Relaxed structures from a DFT study of Fe on Al's site at the As core of the 90° Shockley partial in AlAs (F-43m)

They can include metastable forms and reference structures, such as a clean host or a free molecule. Learned potentials proposed many of the starting structures, and made any amorphous part.

The defect in the dipole's cell (Al287As288Fe, charge -2, net moment 3 μB), relaxed in r2SCAN:
576
Lattice="19.6482 -19.728 0.0167 22.0094 19.728 -0.0284 0 0 16.0645" pbc="T T T"
As 20.435 -16.856 0.016
Al 22.732 -16.027 0.017
As 15.684 -13.558 0.015
As 22.633 -13.565 0.01
Al 18.006 -12.737 0.014
As 10.992 -10.264 0.023
As 17.979 -10.27 0.01
Al 20.3 -9.451 0.007
As 20.337 -6.988 0.006
As 27.217 -7.017 0
Al 22.657 -6.162 0.002
Al 29.526 -6.226 0.02
Al 8.611 -6.126 0.02
Al 15.717 -6.146 0.001
As 29.573 -3.784 0.015
As 36.255 -3.768 0.012
As 8.518 -3.669 0.021
As 22.784 -3.699 -0.003
Al 3.813 -2.865 0.014
Al 18.21 -2.868 0.001
Al 1.105 0.414 0.021
Al 7.934 0.402 0.041
As 35.478 2.834 0.017
As 21.204 2.875 -0.005
Al 23.54 3.706 -0.005
Al 37.788 3.7 -0.007
Al 16.693 3.761 -0.001
As 30.66 6.116 0.026
As 16.758 6.203 0.006
As 23.644 6.168 -0.001
Al 19.055 7.007 0
Al 25.98 6.977 0.007
Al 32.996 6.969 0.01
As 12.156 9.425 -0.011
As 26.005 9.446 0.001
As 19.068 9.459 0.006
Al 14.455 10.236 0.026
Al 21.369 10.285 -0.002
Al 28.333 10.275 0.012
As 21.322 12.744 -0.005
As 28.301 12.743 -0.003
Al 16.705 13.516 0.003
Al 23.63 13.567 -0.008
As 23.513 16.025 -0.018
Al 18.864 16.843 -0.014
As 3.444 -0.417 0.076
Al 30.681 3.619 0.11
As 14.42 12.678 0.07
Al 31.863 -2.949 0.192
Al 13.977 0.618 0.252
As 32.195 -0.559 0.637
Al 11.654 0.608 1.362
As 12.258 -3.575 1.861
As 34.755 -0.535 1.874
Al 24.382 0.416 1.938
As 10.973 2.934 1.923
As 16.977 -16.848 2.022
Al 19.284 -16.022 2.025
As 19.175 -13.561 2.02
As 26.069 -13.526 1.992
Al 14.485 -12.753 2.024
Al 21.484 -12.742 2.017
As 14.483 -10.269 2.017
As 21.448 -10.282 2.013
As 28.341 -10.276 1.996
Al 23.754 -9.455 2.012
Al 30.656 -9.511 2.009
Al 9.831 -9.402 2.036
Al 16.816 -9.443 2.02
As 30.646 -7.081 2.014
As 16.857 -6.974 2.022
As 23.777 -7.002 2.009
As 9.842 -6.906 2.025
Al 19.194 -6.158 2.016
Al 26.087 -6.197 2.005
Al 12.192 -6.06 1.955
As 5.032 -3.671 2.031
As 19.328 -3.695 2.019
As 26.166 -3.747 1.999
Al 21.67 -2.86 2.004
Al 28.466 -2.939 2.007
Al 35.141 -2.928 2.032
Al 14.701 -2.815 1.987
As 28.827 -0.53 1.959
As 22.021 -0.411 1.988
Al 17.547 0.41 2.032
Al 39.322 0.421 1.986
As 4.23 2.869 2.004
As 17.773 2.872 2.006
As 24.709 2.869 1.991
Al 34.193 3.592 2.026
Al 20.078 3.705 2.007
Al 27.091 3.655 2.001
Al 6.493 3.755 1.966
Al 13.239 3.797 1.971
As 27.155 6.136 2.007
As 34.171 6.099 2.006
As 13.3 6.232 2.004
As 20.183 6.166 2.008
Al 29.504 6.949 2.045
Al 8.718 7.013 1.958
Al 15.607 6.996 2.013
Al 22.496 6.997 2.007
As 15.612 9.439 2.028
As 29.519 9.443 2.02
As 22.525 9.46 2.007
Al 17.906 10.265 2.013
Al 24.844 10.286 2.008
As 17.862 12.716 2.014
As 24.811 12.752 2.003
Al 20.151 13.555 2.004
Al 27.132 13.592 2.007
As 20.033 16.01 1.992
Al 22.319 16.849 1.988
As 22 19.304 1.991
Al 32.925 -6.242 2.11
Al 7.357 -2.792 2.063
As 15.272 -0.421 2.063
Al 4.648 0.422 2.059
As 31.834 2.763 2.104
As 32.882 -3.812 2.223
As 7.029 -0.343 2.182
Fe 31.038 0.421 2.438
As 11.796 -0.388 3.677
Al 11.201 -2.759 3.93
Al 27.723 0.373 3.903
Al 35.824 0.397 3.871
As 20.445 -16.853 4.031
Al 22.744 -16.027 4.032
As 15.687 -13.563 4.027
As 22.633 -13.57 4.024
Al 18.007 -12.74 4.027
Al 24.931 -12.744 4.016
As 10.993 -10.276 4.037
As 17.982 -10.276 4.023
As 24.887 -10.293 4.016
Al 20.302 -9.456 4.021
Al 27.191 -9.492 4.008
Al 13.316 -9.402 4.016
As 27.186 -7.056 4.013
As 20.34 -6.995 4.019
As 13.337 -6.909 3.996
Al 29.501 -6.32 4.02
Al 22.656 -6.163 4.016
Al 15.696 -6.122 4.028
Al 8.684 -6.008 4.036
As 29.484 -3.911 4
As 36.281 -3.759 4.039
As 15.8 -3.654 4.037
As 22.778 -3.706 4.013
As 8.714 -3.491 4.042
Al 3.792 -2.874 4.029
Al 18.183 -2.851 4.023
Al 25.099 -2.88 4.005
As 3.45 -0.421 4.022
As 25.395 -0.429 3.985
As 38.199 -0.416 3.982
Al 1.128 0.419 4.008
Al 14.093 0.393 4.038
Al 20.919 0.421 4.026
As 28.241 2.812 4.023
As 14.329 2.865 3.964
As 21.217 2.875 4.011
As 35.473 2.853 4.012
As 7.568 3.013 4
Al 16.627 3.69 4.005
Al 23.553 3.703 4
Al 37.792 3.697 3.998
Al 9.869 3.785 3.952
As 16.725 6.15 4.017
As 9.862 6.23 3.96
As 23.657 6.171 4.009
Al 12.16 7.02 4.007
Al 19.029 6.976 4.014
Al 25.992 6.991 4.008
Al 32.995 6.954 4.013
As 19.054 9.433 4.016
As 12.153 9.455 4.015
As 26.028 9.468 4.011
Al 14.463 10.23 4.038
Al 21.357 10.271 4.014
Al 28.359 10.316 4.019
As 21.314 12.73 4.011
As 28.361 12.806 4.009
Al 16.716 13.522 4.029
Al 23.62 13.557 4.008
As 23.498 16.015 3.999
Al 18.881 16.858 4.001
As 18.575 -0.409 4.08
Al 30.674 3.577 4.085
As 30.659 6.087 4.071
As 14.441 12.664 4.071
Al 31.688 -2.975 4.225
Al 8.049 0.613 4.275
As 31.161 -0.579 4.717
Al 10.37 0.604 5.384
As 28.877 -0.618 5.815
As 34.837 -0.466 5.921
As 10.985 2.937 5.938
As 16.969 -16.849 6.039
Al 19.282 -16.025 6.041
As 19.172 -13.563 6.038
As 26.067 -13.525 6.039
Al 14.512 -12.728 6.032
Al 21.483 -12.745 6.034
As 14.492 -10.253 6.022
As 21.446 -10.284 6.031
As 28.342 -10.277 6.017
Al 23.752 -9.458 6.022
Al 30.651 -9.496 6.04
Al 9.831 -9.406 6.042
Al 16.825 -9.441 6.029
As 30.644 -7.062 6.046
As 16.866 -6.978 6.023
As 23.773 -7.006 6.025
As 9.841 -6.91 6.041
Al 19.2 -6.161 6.026
Al 26.085 -6.212 6.022
Al 12.188 -6.061 6.024
As 26.155 -3.765 6.021
As 5.008 -3.702 6.029
As 19.333 -3.703 6.022
As 12.248 -3.572 6.025
Al 28.466 -3.023 5.999
Al 21.672 -2.866 6.021
Al 35.122 -2.927 6.027
Al 7.321 -2.809 6.033
As 22.026 -0.419 6.029
Al 24.347 0.433 6.002
Al 39.348 0.424 5.976
As 4.22 2.874 6.03
As 17.749 2.868 6.019
As 24.692 2.883 6.015
Al 13.272 3.729 5.981
Al 20.067 3.694 6.014
Al 27.059 3.688 5.997
Al 34.286 3.679 6.04
Al 6.492 3.754 6.033
As 13.295 6.18 6
As 20.177 6.158 6.021
As 27.142 6.159 6.023
As 34.2 6.154 6.024
Al 8.72 7.008 5.98
Al 15.596 6.98 6.026
Al 22.492 6.987 6.015
Al 29.488 6.972 6.047
As 15.608 9.427 6.043
As 22.521 9.45 6.02
As 29.514 9.458 6.032
Al 17.908 10.247 6.025
Al 24.84 10.272 6.018
As 17.873 12.695 6.025
As 24.801 12.736 6.014
Al 20.157 13.554 6.02
Al 27.121 13.569 6.012
As 20.043 16.013 6.009
Al 22.33 16.854 6.011
As 22.043 19.315 6.003
Al 32.943 -6.275 6.094
Al 14.662 -2.793 6.064
As 6.753 -0.41 6.106
Al 4.479 0.412 6.07
Al 17.377 0.42 6.072
As 31.957 2.818 6.149
As 32.899 -3.842 6.153
As 14.991 -0.346 6.186
Al 32.58 0.411 6.42
As 10.225 -0.405 7.683
Al 10.837 -2.785 7.939
Al 27.921 0.404 7.895
Al 35.954 0.388 7.899
As 15.681 -13.558 8.047
As 22.637 -13.561 8.043
Al 18.006 -12.736 8.046
Al 24.926 -12.7 8.033
As 17.978 -10.27 8.042
As 24.9 -10.251 8.033
Al 20.301 -9.451 8.039
Al 27.212 -9.454 8.024
Al 13.323 -9.431 8.034
As 13.365 -6.955 8.011
As 20.338 -6.988 8.039
As 27.23 -7.003 8.031
Al 22.658 -6.16 8.034
Al 29.543 -6.214 8.049
Al 15.714 -6.148 8.034
As 29.604 -3.754 8.041
As 36.27 -3.79 8.023
As 15.847 -3.691 8.029
As 22.786 -3.698 8.032
Al 18.207 -2.868 8.034
Al 25.111 -2.864 8.019
As 18.577 -0.425 8.027
As 25.533 -0.417 7.961
As 38.27 -0.432 7.994
Al 20.897 0.424 8.016
As 35.48 2.83 8.045
As 7.633 2.878 8.014
As 21.203 2.877 8.026
As 28.247 2.85 7.998
As 14.409 3.016 8.015
Al 23.538 3.709 8.02
Al 37.8 3.704 8.027
Al 9.887 3.767 7.952
Al 16.693 3.762 8.03
As 9.858 6.21 7.983
As 16.757 6.204 8.036
As 23.642 6.17 8.029
Al 12.165 6.985 8.009
Al 19.055 7.007 8.031
Al 25.977 6.98 8.032
Al 32.992 6.963 8.032
As 12.157 9.422 8.018
As 26.004 9.447 8.032
As 19.067 9.458 8.037
Al 21.37 10.283 8.03
Al 28.331 10.275 8.04
As 21.324 12.741 8.029
As 28.3 12.743 8.028
Al 16.717 13.494 8.028
Al 23.632 13.564 8.026
As 23.516 16.023 8.02
Al 18.879 16.832 8.017
As 20.441 -16.854 8.052
Al 22.737 -16.024 8.051
As 10.99 -10.27 8.055
Al 8.611 -6.126 8.051
As 8.518 -3.669 8.053
Al 3.816 -2.866 8.05
As 3.455 -0.418 8.118
Al 1.121 0.417 8.068
Al 7.934 0.402 8.073
Al 30.649 3.618 8.099
As 30.655 6.109 8.06
Al 14.458 10.226 8.053
As 14.427 12.669 8.092
Al 31.924 -3.016 8.227
Al 13.977 0.617 8.283
As 32.48 -0.612 8.736
Al 11.654 0.607 9.393
As 34.766 -0.611 9.803
As 12.257 -3.576 9.893
As 26.069 -13.526 10.025
Al 21.486 -12.738 10.049
As 14.475 -10.28 10.049
As 21.452 -10.277 10.045
As 28.339 -10.279 10.028
Al 30.655 -9.523 10.039
Al 23.76 -9.448 10.043
As 30.643 -7.093 10.044
As 23.788 -6.992 10.04
Al 19.191 -6.16 10.048
Al 26.1 -6.183 10.036
Al 12.191 -6.061 9.987
As 26.193 -3.723 10.027
Al 21.667 -2.86 10.036
Al 28.505 -2.934 10.039
Al 14.7 -2.816 10.02
As 28.825 -0.474 9.959
As 22.012 -0.409 10.023
Al 24.366 0.426 9.971
Al 39.316 0.427 10.021
As 4.233 2.869 10.038
As 10.973 2.933 9.954
As 17.773 2.873 10.039
As 24.7 2.876 10.023
Al 20.078 3.707 10.04
Al 27.075 3.67 10.029
Al 6.494 3.755 9.999
Al 13.239 3.796 10.003
As 27.147 6.145 10.039
As 34.15 6.078 10.036
As 13.3 6.231 10.036
As 20.182 6.167 10.041
Al 8.718 7.011 9.99
Al 15.608 6.993 10.045
Al 22.495 6.997 10.04
As 29.517 9.446 10.05
As 22.524 9.46 10.041
Al 17.907 10.26 10.047
Al 24.844 10.284 10.041
As 24.812 12.75 10.037
Al 20.153 13.55 10.038
Al 27.133 13.591 10.039
As 20.033 16.007 10.029
Al 22.321 16.848 10.024
As 21.992 19.303 10.029
As 16.982 -16.844 10.056
Al 19.292 -16.017 10.059
As 19.176 -13.558 10.052
Al 14.476 -12.767 10.056
Al 16.811 -9.45 10.052
Al 9.83 -9.403 10.067
As 16.853 -6.979 10.055
As 9.841 -6.908 10.057
Al 32.934 -6.305 10.145
As 5.034 -3.672 10.065
As 19.326 -3.697 10.052
Al 35.144 -3.041 10.052
Al 7.359 -2.793 10.096
As 15.27 -0.421 10.096
Al 4.656 0.423 10.098
Al 17.544 0.412 10.065
Al 34.197 3.573 10.051
Al 29.494 6.956 10.072
As 15.612 9.435 10.059
As 17.863 12.713 10.05
As 7.034 -0.343 10.217
As 31.762 2.779 10.164
As 32.886 -3.875 10.269
Al 31.07 0.398 10.457
As 11.796 -0.388 11.709
Al 27.713 0.4 11.941
Al 24.931 -12.743 12.048
As 24.886 -10.292 12.048
Al 27.19 -9.495 12.04
Al 13.315 -9.404 12.05
As 27.184 -7.057 12.045
As 20.341 -6.995 12.05
As 13.336 -6.911 12.028
Al 22.658 -6.162 12.046
As 29.486 -3.923 12.032
As 22.783 -3.703 12.04
Al 25.105 -2.878 12.034
Al 11.201 -2.759 11.963
As 25.399 -0.423 12.009
As 38.115 -0.423 11.971
Al 1.125 0.419 12.042
Al 35.725 0.404 11.96
As 14.329 2.866 11.997
As 21.216 2.877 12.044
As 35.453 2.854 12.043
As 7.569 3.012 12.033
Al 16.627 3.691 12.039
Al 23.551 3.707 12.038
Al 37.791 3.693 12.027
Al 9.87 3.783 11.984
As 9.862 6.228 11.992
As 23.655 6.173 12.043
Al 12.16 7.016 12.039
Al 19.029 6.977 12.048
Al 25.99 6.991 12.048
As 12.152 9.45 12.047
As 26.027 9.468 12.046
Al 21.356 10.27 12.049
As 21.313 12.73 12.046
As 28.362 12.806 12.041
Al 23.62 13.556 12.042
As 23.497 16.014 12.033
Al 18.868 16.851 12.029
As 20.448 -16.853 12.064
Al 22.747 -16.026 12.065
As 15.677 -13.569 12.059
As 22.633 -13.569 12.057
Al 18.003 -12.744 12.059
As 10.992 -10.277 12.068
As 17.979 -10.279 12.055
Al 20.301 -9.457 12.053
Al 29.501 -6.338 12.052
Al 15.695 -6.123 12.06
Al 8.685 -6.009 12.069
As 36.268 -3.763 12.092
As 15.798 -3.655 12.069
As 8.715 -3.492 12.075
Al 3.792 -2.875 12.063
Al 18.182 -2.851 12.056
As 3.448 -0.422 12.055
As 18.572 -0.408 12.113
Al 14.092 0.393 12.071
Al 20.914 0.423 12.06
As 28.22 2.832 12.062
As 30.65 6.109 12.103
As 16.725 6.15 12.052
Al 32.994 6.954 12.054
As 19.053 9.435 12.053
Al 14.465 10.214 12.076
Al 28.358 10.317 12.052
As 14.443 12.646 12.117
Al 16.714 13.512 12.068
Al 30.635 3.621 12.172
Al 31.703 -3.045 12.273
Al 8.052 0.613 12.309
As 31.185 -0.627 12.755
Al 10.372 0.604 13.418
As 28.893 -0.627 13.817
As 28.339 -10.281 14.049
As 26.152 -3.764 14.049
Al 28.469 -3.045 14.038
As 34.791 -0.461 14.006
Al 24.353 0.433 14.038
Al 39.295 0.418 13.992
As 10.986 2.937 13.971
Al 13.272 3.729 14.014
Al 20.067 3.695 14.049
As 13.295 6.181 14.034
Al 8.719 7.005 14.012
As 24.802 12.735 14.047
Al 27.121 13.569 14.045
As 20.032 16.019 14.041
Al 22.321 16.857 14.039
As 22.007 19.316 14.016
As 16.961 -16.852 14.065
Al 19.277 -16.029 14.069
As 19.168 -13.566 14.068
As 26.066 -13.527 14.071
Al 14.51 -12.729 14.07
Al 21.48 -12.747 14.066
As 14.491 -10.254 14.054
As 21.443 -10.286 14.063
Al 23.75 -9.46 14.054
Al 30.649 -9.503 14.073
Al 9.832 -9.405 14.076
Al 16.824 -9.442 14.062
As 30.637 -7.071 14.081
As 16.866 -6.978 14.055
As 23.771 -7.006 14.056
As 9.841 -6.91 14.073
Al 32.935 -6.282 14.135
Al 19.201 -6.161 14.057
Al 26.083 -6.213 14.056
Al 12.189 -6.061 14.056
As 5.009 -3.703 14.061
As 19.335 -3.703 14.051
As 12.248 -3.572 14.057
Al 21.674 -2.866 14.051
Al 35.099 -2.919 14.085
Al 7.322 -2.81 14.065
Al 14.662 -2.792 14.097
As 6.754 -0.41 14.138
As 22.031 -0.419 14.056
Al 4.48 0.411 14.1
Al 17.376 0.421 14.106
As 4.221 2.873 14.062
As 17.749 2.868 14.052
As 24.691 2.883 14.051
Al 27.058 3.684 14.065
Al 34.273 3.68 14.091
Al 6.492 3.753 14.066
As 20.177 6.158 14.054
As 27.143 6.156 14.061
As 34.198 6.155 14.06
Al 15.597 6.979 14.062
Al 22.492 6.987 14.052
Al 29.486 6.98 14.094
As 15.608 9.425 14.084
As 22.521 9.45 14.054
As 29.513 9.464 14.065
Al 17.906 10.251 14.062
Al 24.841 10.272 14.053
As 17.868 12.701 14.068
Al 20.152 13.559 14.052
As 32.885 -3.853 14.217
As 14.99 -0.346 14.219
As 31.942 2.831 14.176
Al 32.521 0.421 14.501
As 10.225 -0.405 15.716
As 13.367 -6.951 16.043
Al 10.837 -2.785 15.971
As 25.548 -0.423 15.981
As 38.254 -0.426 16.021
Al 20.902 0.422 16.048
Al 27.96 0.382 15.987
Al 35.918 0.373 16.028
As 28.273 2.836 16.04
As 7.633 2.878 16.046
As 14.409 3.016 16.049
Al 9.887 3.768 15.985
As 9.858 6.211 16.015
Al 12.164 6.988 16.043
Al 24.922 -12.705 16.065
As 24.894 -10.258 16.065
Al 27.205 -9.463 16.057
Al 13.326 -9.426 16.067
As 15.85 -3.689 16.061
Al 25.11 -2.865 16.055
As 18.581 -0.425 16.058
